First-principles data

According to DFT (LDA), cubic tantalum(IV) carbide (+3% [111] uniaxial strain) has a lowest optical-branch frequency at the BZ center (negative for an imaginary mode) of 550.1 1/cm.
At the PET-MAD-S 1.6 (machine-learned potential) level, monoclinic CaInLiS₃ in C2/m, monoclinic shows a lowest optical-branch frequency at the BZ center (negative for an imaginary mode) of 78.60 1/cm.
According to DFT-r2SCAN, orthorhombic Sr₂MgSb₂ in Cmc2₁, orthorhombic has a lowest optical-branch frequency at the BZ center (negative for an imaginary mode) of 60.37 1/cm, an average lattice thermal conductivity at 300 K of 2.016 W m-1 K-1 and a Tr(κL)/3 at 300 K with zero isotopic mass variance of 2.029 W m-1 K-1.
According to SevenNet-0+D3(BJ) (machine-learned potential), cubic Be₄IrAl in F4̄3m, cubic has a lowest optical-branch frequency at the BZ center (negative for an imaginary mode) of 222.6 1/cm.